{"formula": "triclinic Sr3Ca3CuNi4O15", "sg": "#1", "case": "element: Ni", "xc": "PBEsol+U+V (U and V by linear response)", "maximum local magnetic moment (PBEsol+U+V) [μ_B]": 1.07}